Computed values

## NH₂/NH-terminated β-Si₃N₄(0001) with 6.0 NH₂ nm⁻² and 6.0 NH nm⁻², N atom (in Cl4H5HfN3Ta; bonded to H, Ta and Hf) of the adsorbed product of the step Hf-N-H* + TaCl5 → Hf-N-TaCl4* + HCl (earlier: HfCl4 binds at N-H and loses Cl as HCl, then NH3 replaces the grafted group's Cl with NH2, releasing HCl (three times)), 0.67 nm⁻² coverage
r²SCAN on r²SCAN+rVV10 geometries results
remark: the product may have lower forms
ground-state QTAIM charge of N: -1.41 e
Bader charge on core-ionised N, counting the hole's positive charge: -1.28 e
Bader electrons gained by the adsorbate upon core-hole creation (overestimates the charge transfer): 0.17